Task: estimate the RPBE//rev-vdW-DF2 result for the bond scission of adsorbed Co(CH2CHCH2)(CO) that gives Co(CO)* and CH2CHCH2* on the Si-terminated (111) surface of CoSi2 (remark: this method puts whole depositions too far uphill).
Answer: reaction energy (each species adsorbed separately) -0.46 eV

Task: estimate the r2SCAN+rVV10 result for the reaction N-H* + MoO2Cl2 → N-MoO2Cl* + HCl on TiN(111) surface with 1 ML of NH at the lattice positions of the next N layer (0.93 nm² supercell) (remark: not checked against measurements).
Answer: reaction energy (from the separated reactants to the adsorbed products) -1.23 eV, reaction energy (from the separated reactants to the separated products) -0.97 eV and desorption energy of the gaseous product 0.25 eV

Q: What does RPBE//rev-vdW-DF2 give for the reaction H2* → 2 H* on Ir(111) precovered with 2.5 (MeCp) per nm² (surface cell area 1.61 nm²) (remark: not checked against measurements)?
A: The reaction energy (each species adsorbed separately) is -0.44 eV.

Q: What does r2SCAN+rVV10//rev-vdW-DF2 give for the dissociation of adsorbed COOH into adsorbed CO2 and H on Mo/Si-terminated tetragonal MoSi2(110) (remark: not checked against measurements)?
A: The reaction energy (each species adsorbed separately) is -0.43 eV.

Task: estimate the rev-vdW-DF2 result for the reaction AlCl3* → AlCl2* + Cl* on Al-terminated Al3Ti(110) (remark: this method puts whole depositions too far uphill).
Answer: reaction energy (each species adsorbed separately) 0.20 eV

Task: estimate the optB88-vdW//rev-vdW-DF2 result for the Al(CH3)3Cl + RhCl2 → Al(CH3)2Cl + Rh(CH3)Cl2 reaction with all species adsorbed on Al/Rh-terminated RhAl(110) (remark: this method puts whole depositions too far uphill; a pose with a barely broken bond is lower).
Answer: reaction energy (each species adsorbed separately) -0.41 eV

Q: What does RPBE//rev-vdW-DF2 give for the reaction Al(CH3CH(CH2)CH3)2(N(CH3)2)* → Al(CH3CH(CH2)CH3)2* + N(CH3)2* on Al/Sc-terminated Al3Sc(111) (remark: this method puts whole depositions too far uphill)?
A: The reaction energy (each species adsorbed separately) is -0.11 eV.

Q: What does RPBE//rev-vdW-DF2 give for the reaction CH3CH2CHC* → CH3CHCHC* + H* on Al-terminated γ-TiAl(110) (remark: not checked against measurements)?
A: The reaction energy (each species adsorbed separately) is -0.06 eV.

Task: estimate the rev-vdW-DF2 result for the Mo(110) surface reaction step MoOCl3(s) + Si(CH3)3(s) → MoOCl2(s) + SiCl(CH3)3(s), with (s) denoting an adsorbed surface species (remark: this method puts whole depositions too far uphill).
Answer: reaction energy (each species adsorbed separately) 1.27 eV

Q: What does rev-vdW-DF2 give for loss of one F atom from adsorbed SiClF2 to the surface, forming SiClF* and F*, on Si-terminated TiSi2 (C54) (111) (remark: not checked against measurements)?
A: The reaction energy (each species adsorbed separately) is 0.40 eV.

Task: estimate the RPBE//rev-vdW-DF2 result for the reaction cyclo[C(CH(CH3)2)CHCHC(CH3)(O)CHCH]* → cymene* + O* on Ru(10-11) (cymene: p-cymene) (remark: not checked against measurements).
Answer: reaction energy (each species adsorbed separately) -1.15 eV

Task: estimate the rev-vdW-DF2//r2SCAN+rVV10 result for the reaction MoF6 → MoF5* + F* on clean a-Al2O3 surface (1.11 nm² supercell) (remark: not checked against measurements; one patch of a glass that a learned potential made).
Answer: reaction energy (from the separated reactants to the adsorbed products) -2.23 eV

Task: estimate the RPBE//rev-vdW-DF2 result for the surface reaction AlH2(CH3)_ads → AlH2_ads + CH3_ads at the Al/Ni-terminated (110) surface of NiAl (remark: this method puts whole depositions too far uphill).
Answer: reaction energy (each species adsorbed separately) 0.93 eV

Q: What does r2SCAN+rVV10 give for the reaction Si-O + HF → Si-F + H-O of one molecule with one Si-O bond in MgSiO3 glass (attack on Si with 4 O ligands, at one bond of length 1.65 Å selected for a low TS, leaving O attached to 1 Si and 2 Mg at 93° and 113° relative to the bond) (remark: this method missed its lab check on reaction energies; a learned potential made the glass; other bonds change too; the search is unsure in glasses with a metal; the molecule splits at another bond first)?
A: The reaction energy (from the free gas and the empty glass, negative if favourable) is -0.85 eV.

Task: estimate the rev-vdW-DF2 result for the reaction HF* → F* + H* on Rh(111) precovered with 11.9 O per nm² (1.01 nm² cell) (remark: not checked against measurements).
Answer: reaction energy (each species adsorbed separately) 0.72 eV

Q: What does optB88-vdW//r2SCAN+rVV10 give for the reaction O-[C3H9Si]* + HfCl4 → O-HfCl3* + [C3H9Si]Cl at a full inhibitor layer of (dimethylamino)trimethylsilane (bound by SiMe3(NMe2) + H* → SiC3H9* + C2H7N; 3.4 per nm²), less one molecule per cell, on amorphous InGaZnO4 with 6.9×10¹⁴ OH/cm² (1.16 nm² supercell) (remark: not checked against measurements; includes a rearrangement of the surface; one patch of a glass that a learned potential made; the slab has a lower form)?
A: The reaction energy (from the separated reactants to the separated products) is -0.50 eV.

Q: What does r2SCAN+rVV10 give for the reaction O-AlMe2* + NH2 → O-AlMe(CH2)* + NH3 (hydrogen abstraction by a radical; following O-H* + AlMe3 → O-AlMe2* + CH4; the grafted Al is bonded to one O and one OH of the surface) on α-cristobalite SiO2(101) with a single-silanol density of 4.9 nm⁻² (1.63 nm² supercell) (remark: not checked against measurements)?
A: The reaction energy (from the separated reactants to the separated products) is -0.43 eV, the reaction energy (from the separated reactants to the adsorbed products, before desorption) is -0.78 eV and the desorption energy of the gaseous product is 0.35 eV.

Q: What does optB88-vdW//rev-vdW-DF2 give for CF2C(O)CHC(CF3)O(ads) → CF2C(O)CHC(CF2)O(ads) + F(ads) on the Cu(111) surface (remark: not checked against measurements)?
A: The reaction energy (each species adsorbed separately) is 0.25 eV.

Q: What does PBE0-D3(BJ) on r2SCAN+rVV10 geometries give for the reaction Si-CH3 + H2O → Si-OH + CH4 of one molecule with one Si-CH3 bond in hydrogenated amorphous silicon carbide (a-SiC:H, 42 at.% H, Si40C44H60 cell) (at one 1.88 Å bond picked for a low transition state, with the attacked Si bonded to 2 C and 2 Si, and the leaving C to 3 H and 1 Si at angles of 108°, 109° and 114° to the bond) (remark: the same calculation in r2SCAN+rVV10 missed its lab check on reaction energies; the glass is a bond-switching model)?
A: The reaction energy (from the free gas and the empty glass, with the by-product removed to the gas, negative if favourable) is -1.09 eV.

Q: What does rev-vdW-DF2//r2SCAN+rVV10 give for the reaction [C4H9O3P]H* + Ru(EtCp)2 → [C4H9O3P]Ru(EtCp)* + EtCpH (Ru(EtCp)2 = bis(ethylcyclopentadienyl)ruthenium) at a full inhibitor layer of butylphosphonic acid (bound by BuPO3H2 + OH* → PC4H10O3* + H2O; 3.3 per nm²), less one molecule per cell, on amorphous HfO2 with 6.7×10¹⁴ OH/cm² (1.19 nm² supercell) (remark: not checked against measurements; one patch of a glass that a learned potential made)?
A: The reaction energy (from the separated reactants to the adsorbed products) is 0.75 eV and the reaction energy (from the separated reactants to the separated products) is 1.52 eV.

Q: What does rev-vdW-DF2 give for the reaction Al(CH3CH(CH2)CH3)3Cl* → Al(CH3CH(CH2)CH3)3* + Cl* on Al/Ir-terminated IrAl(110) (remark: this method puts whole depositions too far uphill; a bond is so stretched that an adsorbate may be little more than its pieces)?
A: The reaction energy (each species adsorbed separately) is -0.20 eV.

Task: estimate the optB88-vdW//rev-vdW-DF2 result for the PtSi(011) surface reaction cyclo[CH(SiI3)CHCHCHCH]* → cyclo[CH(SiI2)CHCHCHCH]* + I* (silicon termination, unit cell with b < a < c) (remark: not checked against measurements).
Answer: reaction energy (each species adsorbed separately) -1.14 eV

Task: estimate the rev-vdW-DF2//r2SCAN+rVV10 result for the reaction C4H12NSi* + H2O → C4H13NOSi + H* at a full inhibitor layer of bis(dimethylamino)dimethylsilane (bound by SiMe2(NMe2)2 + H* → SiC4H12N* + C2H7N; 3.1 per nm²) on amorphous Ta2O5 with 4.7×10¹⁴ OH/cm² (1.27 nm² supercell) (remark: r2SCAN+rVV10 missed its lab check on layers' densities and losses; one patch of a glass that a learned potential made; the slab has a lower form).
Answer: reaction energy (from the separated reactants to the adsorbed products) -0.41 eV, reaction energy (from the separated reactants to the separated products) 0.46 eV and desorption energy of the gaseous product 0.87 eV

Task: estimate the r2SCAN+rVV10//rev-vdW-DF2 result for the bond scission of adsorbed CH3C(C)CH that gives CH3CC* and CH* on the Si-terminated (10-12) surface of TaSi2 (remark: not checked against measurements).
Answer: reaction energy (each species adsorbed separately) 0.27 eV

Q: What does rev-vdW-DF2 give for CHCHCHCC(a) → CHCHCH(a) + C2(a), θ-CuAl2(001), Al termination (remark: not checked against measurements)?
A: The reaction energy (each species adsorbed separately) is 0.32 eV.

Q: What does r2SCAN+rVV10 give for the reaction Ga(CH3)3(g) → Ga(CH3)2* + CH3* (dissociative adsorption; Ga(CH3)2 goes to the N atom and CH3 to the Al atom) at two bonded surface atoms (bare Al and bare N) on clean GaN(10-10) surface (1.32 nm² surface cell) (remark: not checked against measurements)?
A: The reaction energy (from the separated reactants to the product) is -2.54 eV.

Q: What does r2SCAN+rVV10//rev-vdW-DF2 give for CH4(ads) → CH3(ads) + H(ads) on the Ni(111) surface (remark: not checked against measurements)?
A: The reaction energy (each species adsorbed separately) is -0.25 eV.

Task: estimate the rev-vdW-DF2 on r2SCAN+rVV10 geometries result for the reaction Ti-O + H2O → Ti-OH + H-O of one molecule with one Ti-O bond in TiSi2O6 glass (site-averaged over 3 representative bonds) (remark: the same calculation in r2SCAN+rVV10 missed its lab check on reaction energies; a learned potential made the glass; the search is unsure in glasses with a metal; at some sites the attacked bond doesn't fully break).
Answer: reaction energy (from the free gas and the empty glass, negative if favourable) 0.11 eV

Task: estimate the r2SCAN+rVV10 result for the etch step *CoCl + *Cl → CoCl2(g) (the Co is an adatom, and takes Cl from the terrace) on Co(0001) with 1.2 Cl per nm² on its terrace (0.84 nm² cell) (remark: not checked against measurements; the open-shell product is less sure).
Answer: reaction energy (to the separated products) 3.28 eV and desorption energy of the gaseous product 3.18 eV

Q: What does r2SCAN+rVV10 give for the reaction Ru(tmm)(CO)3 → Ru(CO)3* + tmm* (Ru(tmm)(CO)3 = tricarbonyl(trimethylenemethane)ruthenium) on model Ru native oxide: disordered RuO2 overlayer on Ru(0001), 3.8 OH per nm² (1.57 nm² supercell) (remark: not checked against measurements; one patch of a glass that a learned potential made)?
A: The reaction energy (from the separated reactants to the adsorbed products) is -0.67 eV.

Task: estimate the r2SCAN+rVV10 result for the reaction Mo(NMe2)4 → C8H23MoN4* + H* (by C-H scission; Mo(NMe2)4 = tetrakis(dimethylamido)molybdenum) at a full inhibitor layer of aniline (bound by aniline → C6H6N* + ½ H2; 2.0 per nm²) on bare W(110) (1.48 nm² cell) (remark: not checked against measurements).
Answer: reaction energy (from the separated reactants to the adsorbed products) -1.27 eV

Task: estimate the r2SCAN+rVV10 result for the reaction [C4H9S]* + Ru(tmm)(CO)3 → [C4H9S]Ru(tmm)(CO)2* + CO (Ru(tmm)(CO)3 = tricarbonyl(trimethylenemethane)ruthenium) at a full inhibitor layer of butanethiol (bound by BuSH + OH* → C4H9S* + H2O; 3.0 per nm²) on hydroxylated m-ZrO2(-111) with 4.5 × 10¹⁴ bridging OH/cm² (1.33 nm² supercell) (remark: not checked against measurements).
Answer: reaction energy (from the separated reactants to the adsorbed products) 0.19 eV and reaction energy (from the separated reactants to the separated products) 0.37 eV